Calculated properties

Calculations on Zn and Hf co-doped wurtzite AlN (16.7% and 16.7% of cation sites, respectively) (Al32Zn8Hf8N48 SQS (one configuration), (0001) film strained biaxially by 0%, homogeneous +P to -P or reverse switching through the layered hexagonal structure) with r²SCAN+rVV10 yield an average volume per cation in the transition-state structure of 20.62 Å³, a ratio of lattice constants c/a at the transition state of 1.435 and a calculated band gap E_g (at the transition state) of 1.31 eV. Calculations on planar-constrained hexagonal h-Zn0.67Mg0.33O with 16.7% of the cations replaced by Sr (stress-free, Zn24Mg16Sr8O48 SQS supercell, one configuration) with r²SCAN+rVV10 yield a crystal volume per cation-sublattice site of 24.79 Å³ and a lattice constant ratio (c/a) of 1.265. With r²SCAN+rVV10, we obtain for ZrO2:Al (12.5 cat%) in the monoclinic P21/c phase with compensating V_O on 3.12% of sites (ε_xx = ε_yy = -2% referred to the polar phase's (001) plane, this phase's own lowest-energy orientation, one SQS realization, Zr28Al4O62) a crystal volume per cation-sublattice site of 33.21 Å³ and a (σ_xx + σ_yy)/2 with z along the plane normal, tensile positive of -6.2 GPa. With r²SCAN+rVV10, we obtain for Mg-substituted wurtzite ZnS (50% cation-site substitution) (stress-free, single Zn24Mg24S48 special quasirandom structure, collective polarization reversal through the hexagonal-BN-like intermediate) an average volume per cation in the transition-state structure of 40.18 Å³, a ratio of lattice constants c/a at the transition state of 1.331 and a calculated band gap E_g (at the transition state) of 2.29 eV. Calculations on w-ZnO with 12.5% Al and 6.25% compensating vacancies on the cation sublattice (stress-free, single Zn39Al6O48 special quasirandom structure, collective polarization reversal through the hexagonal-BN-like intermediate) with r²SCAN+rVV10 yield an average volume per cation in the transition-state structure of 21.77 Å³, a ratio of lattice constants c/a at the transition state of 1.306 and a calculated band gap E_g (at the transition state) of 1.62 eV. With r²SCAN+rVV10, we obtain for orthorhombic Pca2_1 ZrO2 with Y and Gd on 3.12% and 3.12% of the cation sites and compensating V_O on 1.56% of the O sites (0 GPa, one Zr30YGdO63 quasirandom supercell, spatially uniform +P to −P switching, tetragonal pathway) (remark: 4f levels left out) an average volume per cation in the transition-state structure of 34.29 Å³ and a calculated band gap E_g (at the transition state) of 4.00 eV. With r²SCAN+rVV10, we obtain for Pca2₁ Hf0.5Zr0.5O2 with 3.12% Ba on cation sites, compensated by vacancies on 1.56% of O sites ((001) layer under equibiaxial strain of 0%, one Zr16Hf15BaO63 special quasi-random cell, domain-wall-free switching through Pbcm with oxygen displaced across the cation layers) an average volume per cation in the transition-state structure of 33.11 Å³ and a calculated band gap E_g (at the transition state) of 4.02 eV. With r²SCAN+rVV10, we obtain for Pca2₁ Hf0.5Zr0.5O2 with 6.25% Li on cation sites, compensated by vacancies on 4.69% of O sites (stress-free, single Hf15Zr15Li2O61 special quasirandom structure, collective polarization reversal through the Pbcm intermediate with oxygen crossing the cation planes) (remark: the polar phase is strongly distorted) an average volume per cation in the transition-state structure of 33.13 Å³ and a calculated band gap E_g (at the transition state) of 3.85 eV. Calculations on Pca2₁ Hf0.5Zr0.5O2 with 3.12% Zn on cation sites, compensated by vacancies on 1.56% of O sites (ε_xx = ε_yy = 0% referred to the polar phase's (001) plane, this phase's own lowest-energy orientation, one SQS realization, Zr16Hf15ZnO63) with r²SCAN+rVV10 yield a crystal volume per cation-sublattice site of 33.52 Å³ and a (σ_xx + σ_yy)/2 with z along the plane normal, tensile positive of 0.0 GPa. Calculations on w-ZnO with 2.08% Sn and 2.08% compensating vacancies on the cation sublattice (σ = 0, Zn46SnO48 SQS (one configuration), lowest path found for P reversal of 48 f.u., no constraint on the path) with r²SCAN+rVV10 yield an average volume per cation in the transition-state structure of 23.93 Å³, a ratio of lattice constants c/a at the transition state of 1.592 and a calculated band gap E_g (at the transition state) of 0.93 eV. With r²SCAN+rVV10, we obtain for AlN (wurtzite, overall cation-site occupancy: Mg 25%, Hf 25%, adjacent basal planes filled with dopants in turn) (zero stress, Al24Mg12Hf12N48 supercell, homogeneous polarization switching via the layered hexagonal phase) an average volume per cation in the transition-state structure of 23.44 Å³, a ratio of lattice constants c/a at the transition state of 1.360 and a calculated band gap E_g (at the transition state) of 2.85 eV. With r²SCAN+rVV10, we obtain for polar orthorhombic (Pca21) Hf0.5Zr0.5O2 with Mg on 6.25% of the cation sites and W on 6.25% of the cation sites (0 GPa, one Hf14Zr14Mg2W2O64 quasirandom supercell, spatially uniform +P to −P switching, tetragonal pathway) (remark: the tetragonal structure is distorted) an average volume per cation in the transition-state structure of 33.49 Å³ and a calculated band gap E_g (at the transition state) of 3.17 eV. With r²SCAN+rVV10, we obtain for polar orthorhombic (Pca21) Hf0.5Zr0.5O2 with La on 6.25% of the cation sites, compensating vacancies on 1.56% of the O sites and uncompensated vacancies on 1.56% of the O sites (stress-free, one quasi-random Hf15Zr15La2O62 cell, uniform polarization reversal with the polar and spacer layers swapping roles) an average volume per cation in the transition-state structure of 34.16 Å³ and a calculated band gap E_g (at the transition state) of 1.03 eV. With r²SCAN+rVV10, we obtain for (Mg, W):ZrO2, antipolar orthorhombic Pbca, Mg/(all cations) = 3.12%, W/(all cations) = 3.12% (stress-free, Zr30MgWO64 SQS supercell, one configuration) a crystal volume per cation-sublattice site of 33.46 Å³. Calculations on wurtzite GaN with Ca on 12.5% of the cation sites and Ge on 12.5% of the cation sites (stress-free, one quasi-random Ga36Ca6Ge6N48 cell, uniform polarization reversal through the layered hexagonal structure) with r²SCAN+rVV10 yield an average volume per cation in the transition-state structure of 23.14 Å³, a ratio of lattice constants c/a at the transition state of 1.363 and a calculated band gap E_g (at the transition state) of 1.31 eV. With r²SCAN+rVV10, we obtain for Zn and Sn co-doped wurtzite GaN (12.5% and 12.5% of cation sites, respectively) (σ = 0, Ga36Zn6Sn6N48 SQS (one configuration), lowest path found for P reversal of 48 f.u., no constraint on the path) an average volume per cation in the transition-state structure of 24.23 Å³, a ratio of lattice constants c/a at the transition state of 1.644 and a calculated band gap E_g (at the transition state) of 0.76 eV.